First-principles data

Formula  System  Functional  Remark  Proportion of the band due to the named motion [%]
OH-terminated α-cristobalite SiO2(101) with 4.9 single Si-OH groups per nm²  band of the bend of CH bonded to two C and Ru (mixed with the skeletal bend at CH bonded to two C and Ru; the 5th highest in wavenumber of 5 such; 6 modes per cell) at the reacting site after the step O-H* + Ru(EtCp)(dmpd) → O-Ru(EtCp)* + Hdmpd (dmpd = 2,4-dimethylpentadienyl), 1.6 nm² cell  r2SCAN+rVV10  the product may have lower forms  67